| compound | symmetry | system | theory | remark | result |
|---|---|---|---|---|---|
| Zr dopant on the Ti sublattice at the (100)-plane 180° domain wall in tetragonal BaTiO₃ | - | biaxially clamped to SrTiO₃ along a and b, defect charge state 0, located at (0.5, 0.5, 0.5) of the paraelectric parent cell, periodic wall area 65 Å² per defect, wall moved without bending | r²SCAN on r²SCAN+rVV10 geometries | not checked against measurements | Eb (wall step through the defect, easier direction) 0.180 eV; energy barrier for the domain wall to step through the defect in the harder direction 0.180 eV; overall energy barrier for the domain wall to pass the defect, easier direction 0.339 eV; overall energy barrier for the domain wall to pass the defect, harder direction 0.340 eV; domain-wall motion barrier without the defect, for the same wall area 0.312 eV |
| Sc in place of Al paired with Sc in place of Al at the 180° domain wall on (10-10) in wurtzite AlN | - | the zigzag inversion boundary IDB*, charge 0, defect at (0.333, 0.667, 0) and (-0.333, 0.333, -0.5) of the non-polar parent's cell, one defect per 93 Å² of wall | HSE06 on r²SCAN+rVV10 geometries | not checked against measurements | Eb to the domain wall (positive if attractive) 0.158 eV; unsigned energy difference of the defect between the two domains 0.000 eV |
| heavily carbon-doped SiGe (F-43m, 1.5×10²¹ dopant atoms/cm³ on 6.25% of the germanium sites) | - | periodically doped ordered alloy, neutral impurities, r2SCAN cell parameters from before doping, excluding SOC | LAK on r²SCAN geometries | not checked against measurements | energy separation of the L valley from the lowest conduction band minimum in the undoped crystal 0.451 eV |
| cubic Ir | Fm3̄m | uniaxial strain ⊥ (111), zero transverse strain | r2SCAN | - | volume change at 1.2% tensile strain 1.2 %; volume change at 3% tensile strain 3.0 %; volume change at 6% tensile strain 6.0 % |
| monoclinic Ga₇Co₂Mg₃ | C2/c | r2SCAN-optimized geometry with lattice parameters a < c < b | r²SCAN+SOC | - | vF (Fermi-surface average) 4.33 ×10⁵ m/s |
| IrCl₂ + SiH₃Cl abstraction channel of the gas-phase IrCl₃ + SiH₃ reaction | - | - | CCSD(T)//ωB97X-D3(BJ) | the same calculation in ωB97M-V missed its lab check on activation energies; strong spin-orbit coupling is left out; its basis overbinds saddles with such heavy atoms, so the barrier is probably too low | quartet-path enthalpy barrier at 298 K measured from the separated reactants -185.4 kJ/mol |
| gas-phase reaction Al(CH3CH(CH2)CH3)2F → Al(CH3CH(CH2)CH3)(CH3)F + CH3CHCH2 | - | - | ωB97M-V//PBE0-D3(BJ) | this method missed its lab check on main-group barriers | enthalpy of activation at 298 K for a single step 150.9 kJ/mol |
| SiH₂/hydroxylated α-Al₂O₃(0001), bridging OH density 15.3 nm⁻² | - | non-dissociative adsorption, θ = 0.73 nm⁻² | HSE06-D3//r²SCAN+rVV10 | not checked against measurements | energy of adsorption, negative when adsorption is favorable -2.06 eV |
| O/Ru(0001) with 11.9 O atoms nm⁻² adsorbed on the originally clean surface | - | reaction H2O(g) → O(surface) + H2(g), 0.76 nm² surface cell | r²SCAN+rVV10 | this method missed its lab check | average ΔE of reaction over the coverage range from zero to the present coverage -0.20 eV |
| Al₂O₃/InAs(001) stack (In-terminated substrate) | - | O atom (bonded to 2 Al at 1.72 to 1.74 Å with an angle of 126°; 5.6 Å into the amorphous Al2O3 from the interface) in a stack | r²SCAN ΔSCF on HSE06 geometries | atoms' shifts narrowly missed their lab check; one small model of the interface | O 1s XPS peak shift towards higher binding energy from the average position inside the amorphous Al₂O₃ -1.02 eV |
| gas-phase dissociative electron attachment e⁻ + AlCl3(NHMe2) → AlCl2(NHMe2) + Cl⁻ | - | - | B2GP-PLYP-D3(BJ)//ωB97X-D3(BJ) | not checked against measurements | thermodynamic threshold (T = 0 K) 1.86 eV |
| diamond cubic Si | Fd-3m | Zn on Si's site next to interstitial Fe, charge 0, spin 2, about Cs symmetry, nucleus: Fe with 1 Zn at 2.41 Å and 9 Si at 2.48 to 2.91 Å, part of the defect and with the most spin | PBEsol on HSE06 geometries | - | Voronoi spin population of the atom 2.438 electrons |
| amorphous InGaZnO4 | - | Ga atom (bonded to 4 O; 2.91 Å from the defect) at interstitial H (charge -1; as H on metal; nearest metals Zn at 1.7 Å, In at 1.8 Å, Zn at 2.8 Å, In at 2.8 Å and Ga at 2.9 Å) | LAK on r²SCAN geometries | such values missed their lab check; a learned potential made the glass; usually not the lowest form at this charge | ⁷¹Ga quadrupole coupling constant (C_Q) 12.7 MHz |
| a-InGaZnO (In:Ga:Zn = 3:1:1) | - | Zn atom (bonded to 3 O; to 4 O without the defect; 3.14 Å from the defect) at interstitial H (charge -1; as a hydroxyl; nearest metals In at 2.7 Å, In at 2.8 Å, In at 2.9 Å, In at 3.0 Å and Zn at 3.1 Å) | HSE06 on r²SCAN geometries | such values missed their lab check; a learned potential made the glass; metals trap two of the electrons, and in HSE06 such forms are almost never as stable as charge +1; includes a lasting rearrangement of the glass | ⁶⁷Zn NQCC (C_Q) 28.4 MHz |
| monoclinic HfO₂ | P2₁/c | N at the O position, q = +2, S = 1/2, 3-fold coordinated O site with a mean Hf–O distance of 2.08 Å, approximate C1 symmetry | r²SCAN on HSE06 geometries | - | combined contribution of all hafnium atoms to the net spin magnetisation 0.01 electrons; combined contribution of all nitrogen atoms to the net spin magnetisation 0.77 electrons; combined contribution of all oxygen atoms to the net spin magnetisation 0.23 electrons |
| bixbyite In2O3 | Ia-3 | Cr on In's site, charge +1, spin 1, on the In site with 6 O at a mean 2.19 Å, about C2 symmetry, nucleus: In with 6 O at 2.12 to 2.32 Å, 3.82 Å from the atom with the most spin, mean of 2 alike | DD-PBE0 on HSE06 geometries | the isotropic part lacks core polarization | A_iso(¹¹⁵In) 12.7 MHz; ¹¹⁵In anisotropic HF coupling A_aniso (A∥ = A_iso + 2A_aniso) 0.64 MHz |
| hexagonal GaN | - | O interstitial defect, charge -1, spin 1/2, about Cs symmetry, nucleus: N with 4 Ga at 1.83 to 2.27 Å and 1 O at 2.10 Å, with the most spin | DD-PBE0 on HSE06 geometries | this charge is never the stable one | isotropic ¹⁴N hfcc 23.3 MHz; ¹⁴N anisotropic hyperfine constant b (A∥ = a + 2b) 31.5 MHz; e²Qq/h (¹⁴N) 3.04 MHz; Voronoi spin population of the atom 0.593 electrons |
| wurtzite ZnO | P63mc | Sb on Zn's site, charge +2, spin 1/2, about C3v symmetry, nucleus: Zn with 4 O at 1.93 to 2.11 Å, 3.31 Å from the atom with the most spin, mean of 3 alike | HSE06 | this charge is never the stable one; the isotropic part lacks core polarization | ⁶⁷Zn HFC tensor eigenvalue of least magnitude 0.14 MHz; middle ⁶⁷Zn A-tensor principal value (ordered by magnitude) -0.78 MHz; largest-magnitude principal value of the ⁶⁷Zn hyperfine tensor -0.79 MHz |
| gaseous NiH(acac)⁻ | - | doublet, anion of: (acetylacetonato)hydridonickel | ωB97X-D3(BJ) | - | central atom–ligand distance d(Ni–H) 1.608 Å; distance from the Ni centre to the nearest ligand O atom 2.024 Å; longest centre–ligand distance r_max(Ni–O) 2.036 Å; smallest angle between Ni–H and Ni–O bonds at the same Ni atom 131 deg; largest H–Ni–O bond angle 140 deg; O–Ni–O angle 89 deg |
| the reaction Ta(HN(CH3)2)(N(CH3)2)(NH)* → Ta(N(CH3)2)(NH)* + HN(CH3)2* on N-terminated ε-TaN(10-11) | - | - | optB88-vdW//rev-vdW-DF2 | the same calculation in rev-vdW-DF2 missed its lab check | forward activation barrier from the adsorbed reactant 1.31 eV |
| the reaction CH3CH2OH* + Br* → CH3CH2O* + HBr* on W(110) | - | - | harmonic transition-state theory on r²SCAN+rVV10//rev-vdW-DF2 | the same calculation in rev-vdW-DF2 missed its lab check on barriers | common logarithm of the rate constant of the forward reaction in s⁻¹ per site, at 200 °C and unit coverages -0.9; common logarithm of the rate constant of the forward reaction in s⁻¹ per site, at 300 °C and unit coverages 1.6; common logarithm of the rate constant of the forward reaction in s⁻¹ per site, at 400 °C and unit coverages 3.3; log10 of the reverse rate constant in s⁻¹ at 300 °C, per site at unit coverages 9.7 |
| one Pd atom on freestanding single-layer h-BN with an isolated N monovacancy | - | deposited from above, final relaxed position, 71 atoms in the periodic sheet | r²SCAN+rVV10 | - | E_HOMO vs. vacuum level on the side with the atom -3.53 eV; lowest unoccupied eigenvalue aligned to the electrostatic vacuum potential on the atom's side -2.42 eV |
| polar orthorhombic (Pca21) ZrO2 with Al on 6.25% of the cation sites, compensating vacancies on 1.56% of the O sites and uncompensated vacancies on 3.12% of the O sites | - | stress-free, one quasi-random Zr30Al2O61 cell | r²SCAN+rVV10 | - | Bader charge of Al (average) 2.59 e; Bader charge of Zr (average) 2.61 e; Bader charge of O (average) -1.37 e |
| the gas-phase ion-pair formation e⁻ + Se(vinyl) → Se⁻ + C2H3⁺ + e⁻ | - | - | CCSD(T)//ωB97X-D3(BJ) | not checked against measurements | thermodynamic threshold (T = 0 K) 9.79 eV |